First-principles data

substitutional Pt at a site 5.2 Å below the Mo(111) surface by BEEF-vdW on rescaled rev-vdW-DF2 geometries (remark: the same calculation in rev-vdW-DF2 missed its lab check on pure metals) => formation energy of substitutional Pt on the Mo site (referenced to the elemental solids) 0.56 eV
Y on S's site in free-standing monolayer 2H-MoS2 by HSE06 => favored charge state with the Fermi energy at the gap centre 0.00 e, upper limit of the stable charge-state range 1 e, most negative stable charge state -1 e
SiCl4 adsorbed on a free monolayer of WSe2, coverage 0.66 per nm², intact by RPBE-D3//r²SCAN+rVV10 (remark: not checked against measurements) => electronic adsorption energy ΔE_ads, exothermic negative -0.46 eV
bare Si(100), with buckled dimers (p(2×2)), SiCl4 adsorbed, 1.18 nm² cell, gas at 10 Pa by transition-state theory on r²SCAN+rVV10 => common logarithm of the fraction of sites occupied by the intact molecule at equilibrium at 250 °C, disregarding reactions -8.4
amorphous In-Ga-Zn-O (In:Ga:Zn = 3:1:2), O atom (bonded to 2 In and 2 Zn; 3.60 Å from the defect) at interstitial H (charge -1; as H on metal; nearest metals Ga at 1.6 Å, In at 2.2 Å, Zn at 3.2 Å, Zn at 3.3 Å and Zn at 3.3 Å) by LAK on r²SCAN geometries (remark: such values missed their lab check; a learned potential made the glass; usually not the lowest form at this charge) => electric quadrupole coupling constant C_Q of the O-17 nucleus 2.23 MHz
rutile TiO2 with 1 Al for Ti and 1 interstitial H in 8 formula units, lowest arrangement found, (110) film at +2% biaxial strain, space group P1, the ideal rutile cell's axes a ≤ b by LDA (remark: not checked against measurements) => lattice parameter a 4.506 Å, b lattice parameter 4.617 Å, lattice constant c 2.972 Å, volume per f.u. 30.91 Å³, max. cell-angle deviation from 90° 1.1 °
a-GaZnO (Ga:Zn = 1:2), Zn atom (bonded to 4 O; 3.37 Å from the defect) at interstitial H (charge -1; as H on metal; nearest metals Zn at 1.7 Å, Zn at 1.7 Å, Zn at 2.6 Å, Ga at 2.6 Å and Zn at 3.4 Å) by HSE06 on r²SCAN geometries (remark: such values missed their lab check; a learned potential made the glass; usually not the lowest form at this charge) => ⁶⁷Zn C_Q 27.0 MHz
the reaction Ir(Me-amd)* + O* → Ir(CH3NC(CH3)NCH2)* + OH* on Ir(111), Me-amd: N,N'-dimethylacetamidinate by optB88-vdW//rev-vdW-DF2 (remark: the same calculation in rev-vdW-DF2 missed its lab check) => ETS − EIS, with the reactants adsorbed separately as the initial state 1.36 eV
gaseous ReBr5, name: rhenium pentabromide by ωB97X-D3(BJ) => energy of zero-point vibrations 0.126 eV, harmonic wavenumber of the lowest-frequency vibration 54 1/cm, maximum harmonic wavenumber ν̃_max 313 1/cm
unsupported (001) nanosheet comprising 6 cationic layers of orthorhombic Pca21-HfO2, polar axis c, 1×2 cell, with 3 × (F⁻ added on the positive face and O replaced by F on the negative face) per 52 Å² cell by r²SCAN on r²SCAN+rVV10 geometries (remark: not checked against measurements; includes the effect of the field from its faces' net charge; it may have no barrier to the lower form; only metastable) => excess energy normalised to surface area, averaged over both sides, taking the crystal and free HF and H2O at 0 K as zero 0.538 J/m2, formation energy relative to bulk monoclinic P21/c and gas-phase HF and H2O at 0 K 208.2 meV per cation
gas-phase reaction HfCl3(OtBu) → HfCl3 + OtBu by a collision-limit estimate on CCSD(T)//PBE0-D3(BJ) (remark: not checked against measurements) => log10 k∞ (s⁻¹), upper bound, 200 °C -40.7, log10 k∞ (s⁻¹), upper bound, 300 °C -30.2, log10 k∞ (s⁻¹), upper bound, 400 °C -22.9
atomic F adsorbed on hydroxylated wurtzite ZnO(0001), with 5.6 bridging OH per nm², coverage 0.92 per nm² by r²SCAN+rVV10 (remark: a self-trapped state could be lower; the gap nearly closes, so it's sensitive to the cell and method; the slab has an unscreened polarization field) => net atoms-in-molecules (Bader) charge on the adsorbate -0.80 e, adsorption-induced vacuum level shift 0.48 eV, absolute net spin population of the adsorbate from Hirshfeld analysis 0.00 μB
the Ru vacancy on Al/Ru-terminated CsCl-type RuAl(110), ideal cut by RPBE (remark: not checked against measurements; uses lower magnetic states in which it wasn't relaxed) => E_f^eff at 300 °C (relative to stoichiometric bulk) 0.44 eV
first transition state in the aqueous cleavage of the Si-Cl bond of SiCl3-Cl by water (helped by HF), 3 further explicit waters, etchant at 1 mol/L, associative path; at this point: Si-F forms and H transfer by ωB97M-V/SMD//B3LYP-D4 => Wiberg bond index of the Si–Cl bond to the leaving group 0.88, IAO partial charge of the central Si 1.19 e, charge of the departing Cl atom in the intrinsic atomic orbital basis -0.30 e, Wiberg bond index (WBI) for the incipient Si–F bond 0.13
amorphous In-Ga-Zn-O (In:Ga:Zn = 2:1:2), Ga atom (bonded to 4 O; 3.71 Å from the defect) at an O vacancy (charge 0; the missing O was bonded to 3 In; nearest metals In at 1.8 Å, In at 1.9 Å, In at 2.5 Å, In at 3.2 Å and Zn at 3.5 Å) by r2SCAN (remark: not checked against measurements; a learned potential made the glass; with the core hole its sign may differ) => initial-state gallium 1s core-electron binding energy minus its mean value in the film without defects 0.12 eV, initial-state Ga 1s core-level shift (CLS) from the same atom's binding energy in the pristine structure 0.00 eV
the Ta-terminated rock-salt TaN(111) / bcc Mo(110) junction, listed from the bottom up, matched at 5:6 surface cells, strained by up to 0.7%, each crystal's close-packed rows turned from the last one's by 19° by r2SCAN (remark: an idealized interface) => net areal charge density σ_Bader of the lower TaN 1.9 e/nm², upper molybdenum net Bader charge per unit area -1.9 e/nm²
amorphous SiO2 with one OH group to six Si (modelled as Si36O75H6), one H2O molecule, at one cell's bottleneck, centred 2.34 Å from the nearest atom of the undisturbed glass, closest contact H to O 2.34 Å by PBE0-D3(BJ) on r²SCAN+rVV10 geometries (remark: not checked against measurements; the glass is a bond-switching model; a lower path may be missing) => activation energy of permeability (peak of the lowest-barrier path across the glass, gas-phase reference) -0.14 eV, percolation barrier for diffusion through the glass, measured from the deepest site 0.57 eV
Mn_Hf in free-standing monolayer 1T-HfSe2 by r²SCAN+rVV10 (remark: a lower bound, as the guest's own compounds aren't counted; not checked against measurements) => formation energy of the neutral defect (Hf-rich, Mn from α-Mn) 2.92 eV, formation energy of the neutral defect (Se-rich, Mn from α-Mn) -1.49 eV
amorphous Si3N4 with 4.3 NH2 and 4.3 NH per nm², reaction N-H* + SiH2(NEt2)2 → N-SiH(NEt2)2* + H2 (SiH2(NEt2)2 = bis(diethylamino)silane), 2.33 nm² cell by optB88-vdW//r²SCAN+rVV10 (remark: r2SCAN+rVV10 missed its lab check on barriers; its edge-sharing tetrahedra may be unusually reactive; one patch of a glass that a learned potential made; the slab has a lower form) => ΔE‡ (from the adsorbed state) 1.59 eV, ETS − E(separated reactants) 0.47 eV
a-InGaZnO4 (low density, 5.53 g/cc), O atom (bonded to 1 In and 2 Ga; 3.42 Å from the defect) at an O vacancy holding one H (charge -1; as H on metal; the missing O was bonded to 1 Ga and 2 Zn; nearest metals Ga at 1.8 Å, Zn at 2.1 Å, Zn at 2.6 Å, In at 2.9 Å and Ga at 3.1 Å) by HSE06 on r²SCAN geometries (remark: such values missed their lab check; a learned potential made the glass; the structure isn't a minimum in HSE06; it may ionize in a larger cell; metals trap two of the electrons, and in HSE06 such forms are almost never as stable as charge +1; includes a lasting rearrangement of the glass) => electric quadrupole coupling constant C_Q of the O-17 nucleus 4.32 MHz
gaseous NbMe2, name: dimethylniobium by PBE0-D3(BJ)//ωB97X-D3(BJ) (remark: not checked against measurements) => vertical ionization potential 6.90 eV, IP_ad 6.67 eV, vertical electron affinity EA_v 0.34 eV
isolated neutral Kr–Pt atom pair, lowest electronic state found, relative to the separate atoms by scalar-relativistic LDA (remark: not checked against measurements) => two-body interaction energy at 0.8 Å separation 600.9 eV, two-body interaction energy at 0.9 Å separation 367.3 eV, two-body interaction energy at 1 Å separation 225.9 eV
reaction Ru(cymene)(tmm)* + O* → Ru(cyclo[C(C(CH3)2)CHCHC(CH3)CHCH])(tmm)* + OH* on Ru(0001), cymene: p-cymene, tmm: trimethylenemethane by optB88-vdW//rev-vdW-DF2 (remark: this method puts whole depositions too far uphill) => reaction energy at infinite separation of the adsorbed species -2.20 eV
the gas-phase oxidative addition Pt(CH3)2(CO) + NH3 → PtH(CH3)2(NH2)(CO) by transition-state theory with Eckart tunneling on CCSD(T)//ωB97X-D3(BJ) (remark: the same calculation in ωB97M-V missed its lab check on rates; may be far slower at low pressure; its basis overbinds saddles with such heavy atoms, so the barrier is probably too low) => base-10 logarithm of the limiting high-pressure rate constant k∞ in cm³ molecule⁻¹ s⁻¹ at 100 °C -26.1, base-10 logarithm of the limiting high-pressure rate constant k∞ in cm³ molecule⁻¹ s⁻¹ at 200 °C -23.4, base-10 logarithm of the limiting high-pressure rate constant k∞ in cm³ molecule⁻¹ s⁻¹ at 300 °C -21.6, base-10 logarithm of the limiting high-pressure rate constant k∞ in cm³ molecule⁻¹ s⁻¹ at 400 °C -20.3
one Pd adatom on pristine θ-TaN(0001) with Ta termination by transition-state theory on rev-vdW-DF2 (remark: the same calculation in r2SCAN+rVV10 missed its lab check on barriers) => Γ_hop per path in the easiest direction at 25 °C 420000 s⁻¹, Γ_hop per path in the easiest direction at 100 °C 9.6e+06 s⁻¹, Γ_hop per path in the easiest direction at 250 °C 3.4e+08 s⁻¹, Γ_hop per path in the easiest direction at 400 °C 2.4e+09 s⁻¹
free-standing (110) slab of monoclinic (P21/c) ZrO2 with 7 cation layers, bare by r²SCAN+rVV10 (remark: not checked against measurements; the k-mesh can miss a band edge) => electron affinity Eea of the termination with the higher vacuum energy, using the bulk conduction band edge 2.03 eV, electron affinity (EA) based on the bulk conduction band edge, on the side where the vacuum level is lower 1.97 eV
zinc-blende BP [F-43m], H on P's site by HSE06 => E(1+/0) - E_VBM 0.61 eV, E_CBM - E(1+/0) 1.35 eV, E(0/1-) - E_VBM 1.46 eV, E_CBM - E(0/1-) 0.50 eV
SiO2-covered Si(111), mean line of the regular O atoms inside the amorphous SiO2 in a stack by HSE06 ΔSCF (remark: one small model of the interface) => O 1s binding energy relative to the Si valence band maximum, calibrated to one experimental peak 532.16 eV
Ru2Si [Pnma], free-standing 0.44 nm thick (100) film, 10 atomic layers, both faces Ru-terminated and cut 0.18 Å above the next Si layer by PBEsol + non-self-consistent spin-orbit coupling on rescaled r²SCAN geometries (remark: functionals differ widely on its moments) => DOS at EF 1.27 states/(eV atom)
gas-phase reaction HfCpCl3 + cyclo[NHSiH2NHSiH2] → Hf(NHSiH2NHSiH2(cyclo[CHCHCHCHCH]))Cl3, second reactant: a molecular model of a silazane ring of two Si; surface modeled: silicon nitride by PW6B95-D3(BJ)//ωB97X-D3(BJ) (remark: not checked against measurements; another of the model's groups binds in the highest saddle, which may lie too low; a structure keeps a stray imaginary mode) => enthalpy barrier at 298 K with respect to the free reactants on the singlet potential energy surface 70.8 kJ mol⁻¹
splitting of CH3C(N)NC* into CH3CN* + CN* on the mixed aluminum/cobalt-terminated CoAl(110) surface by optB88-vdW//rev-vdW-DF2 (remark: the same calculation in rev-vdW-DF2 missed its lab check; the program warned about an electronic state) => energy barrier for the surface reaction from the adsorbed initial state 0.78 eV
SiGe (F-43m) with Ga on 3.12% of the Ge sites (7.3×10²⁰ cm⁻³), ordered alloy, periodic array of neutral dopants, at the undoped r2SCAN lattice, no spin-orbit coupling by LAK on r²SCAN geometries (remark: the same calculation in HSE06 missed its lab check) => theoretical Δ(EC − EV) on doping for the host-like band edges -0.052 eV